compound & case & theory & remark & result \\
\hline
hydroxylated monoclinic ZrO2 (-111) surface with a bridging OH density of 4.5 nm⁻² & reaction C6H11* + H2O → C6H12O + H* at a full inhibitor layer of 3-hexyne (bound by hexyne + H* → C6H11*; 3.0 per nm²), in-plane cell area 1.33 nm², pressure of the gas 10 Pa & transition-state theory on HSE06-D3(BJ)//r2SCAN+rVV10 & r2SCAN+rVV10 missed its lab check on layers' densities and losses; a higher saddle may lie on the way; with estimated vibrations & log10 of the surface reaction rate constant relative to the adsorbed state, k in s⁻¹, T = 250 °C -13.8 \\
a-Si3N4 with 4.3 NH2/nm² and 4.3 NH/nm² & reaction [C5HF6O2]* + HfCp(NMe2)3 → NMe2* + [C5HF6O2]Hf(C5H5)(NMe2)2 (HfCp(NMe2)3 = (cyclopentadienyl)tris(dimethylamido)hafnium) at a full inhibitor layer of hexafluoroacetylacetone (enol) (bound by Hhfac + NH2* → C5HO2F6* + NH3; 1.7 per nm²), in-plane cell area 1.16 nm², pressure of the gas 10 Pa & transition-state theory on rev-vdW-DF2//r2SCAN+rVV10 & not checked against measurements; a higher saddle may lie on the way; its edge-sharing tetrahedra may be unusually reactive; one patch of a glass that a learned potential made; the slab has a lower form; with estimated vibrations & log10 of the surface reaction rate constant relative to the adsorbed state, k in s⁻¹, T = 250 °C -17.9 \\
amorphous SiO2 surface bearing 4.1 OH groups per nm² & reaction [C2H3O2]* + Ru(C6H6)(chd) → [C2H3O2]Ru(C6H6)* + chd (Ru(C6H6)(chd) = (benzene)(1,3-cyclohexadiene)ruthenium) at a full inhibitor layer of acetic acid (bound by AcOH + OH* → C2H3O2* + H2O; 3.4 per nm²), in-plane cell area 1.45 nm², pressure of the gas 10 Pa & transition-state theory on HSE06-D3(BJ)//r2SCAN+rVV10 & not checked against measurements; from a constrained structure, not a true saddle; one patch of a glass that a learned potential made; the products lie above the transition state; the slab has a lower form; with estimated vibrations & log10 of the surface reaction rate constant relative to the adsorbed state, k in s⁻¹, T = 250 °C -18.0 \\
clean Mo(110) surface & reaction [C6H17N2Si]* + Hf(NMe2)4 → NMe2* + [C6H17N2Si]Hf(NMe2)3* (Hf(NMe2)4 = tetrakis(dimethylamido)hafnium) at a full inhibitor layer of bis(dimethylamino)dimethylsilane (bound by SiMe2(NMe2)2 → SiC6H17N2* + ½ H2; 2.0 per nm²), in-plane cell area 1.54 nm², pressure of the gas 10 Pa & transition-state theory on optB88-vdW//r2SCAN+rVV10 & not checked against measurements; from a constrained structure, not a true saddle; with estimated vibrations & log10 of the surface reaction rate constant relative to the adsorbed state, k in s⁻¹, T = 250 °C -20.7 \\
clean Ru(0001) surface & reaction HfCl4 → HfCl3* + Cl* at a full inhibitor layer of HCOOH (bound by HCOOH → CHO2* + ½ H2; 7.6 per nm²), less one molecule per cell,, in-plane cell area 1.57 nm², pressure of the gas 10 Pa & transition-state theory on optB88-vdW//r2SCAN+rVV10 & not checked against measurements; a lower path may exist; from a constrained structure, not a true saddle; the inhibitors move aside, over an unknown barrier; the top may be a constrained point on the way into the layer; with estimated vibrations & log10 of the surface reaction rate constant relative to the adsorbed state, k in s⁻¹, T = 250 °C -3.5 \\
amorphous Al2O3 with 7.2 OH per nm² & reaction C3H9Si* + H2O → C3H10OSi + H* at a full inhibitor layer of (dimethylamino)trimethylsilane (bound by SiMe3(NMe2) + H* → SiC3H9* + C2H7N; 2.7 per nm²), 1.11 nm² cell, gas at 10 Pa & transition-state theory on optB88-vdW//r2SCAN+rVV10 & r2SCAN+rVV10 missed its lab check on layers' densities and losses; a higher saddle may lie on the way; a lower path may exist; one patch of a glass that a learned potential made; the slab has a lower form; with estimated vibrations & log10 of the surface reaction rate constant relative to the adsorbed state, k in s⁻¹, T = 250 °C -3.4 \\
amorphous HfO2 surface bearing 6.7 OH groups per nm² & reaction O-[C3H9Si]* + Hf(NMe2)4 → O-Hf(NMe2)3* + [C3H9Si]NMe2 (Hf(NMe2)4 = tetrakis(dimethylamido)hafnium) at a full inhibitor layer of (diethylamino)trimethylsilane (bound by SiMe3(NEt2) + H* → SiC3H9* + C4H11N; 2.5 per nm²), less one molecule per cell,, in-plane cell area 1.19 nm², pressure of the gas 10 Pa & transition-state theory on rev-vdW-DF2//r2SCAN+rVV10 & not checked against measurements; an unconfirmed saddle; one patch of a glass that a learned potential made; other bonds change too; with estimated vibrations & log10 of the surface reaction rate constant relative to the adsorbed state, k in s⁻¹, T = 250 °C -7.1 \\
pristine TiN(100) & reaction Ru(C6H6)(chd) → Ru(chd)* + C6H6* (Ru(C6H6)(chd) = (benzene)(1,3-cyclohexadiene)ruthenium) at a full inhibitor layer of butanethiol (bound by BuSH → C4H9S* + ½ H2; 5.6 per nm²), in-plane cell area 1.78 nm², pressure of the gas 10 Pa & transition-state theory on optB88-vdW//r2SCAN+rVV10 & not checked against measurements; from a constrained structure, not a true saddle; its electronic state is in doubt; the inhibitors move aside, over an unknown barrier; the reference layer relaxed to a lower form; with estimated vibrations & log10 of the surface reaction rate constant relative to the adsorbed state, k in s⁻¹, T = 250 °C -48.9 \\
clean Cu(111) surface & reaction Hf(NEtMe)4 → Hf(NEtMe)3* + NEtMe* (Hf(NEtMe)4 = tetrakis(ethylmethylamido)hafnium), in-plane cell area 1.48 nm², pressure of the gas 10 Pa & transition-state theory on optB88-vdW//r2SCAN+rVV10 & r2SCAN+rVV10 missed its lab check on sticking probabilities & log10 of the surface reaction rate constant relative to the adsorbed state, k in s⁻¹, T = 250 °C 8.1 \\
clean W(110) surface & reaction MoO2Cl2 → MoO2Cl* + Cl* at a full inhibitor layer of butanal (bound by butanal → C4H7O* + ½ H2; 4.0 per nm²), in-plane cell area 1.48 nm², pressure of the gas 10 Pa & transition-state theory on rev-vdW-DF2//r2SCAN+rVV10 & not checked against measurements; with estimated vibrations & log10 of the surface reaction rate constant relative to the adsorbed state, k in s⁻¹, T = 400 °C 5.7 \\